formula	system	method	remark	log10 of the rate constant of the reaction from the adsorbed state in s⁻¹ (250 °C)
amorphous HfO2 with 6.7 OH per nm²	reaction acetone → C3H5O* + H* (as an enolate), 1.19 nm² cell, gas at 10 Pa	transition-state theory on rev-vdW-DF2//r2SCAN+rVV10	this method missed its lab check on sticking probabilities; one patch of a glass that a learned potential made; with estimated vibrations	4.6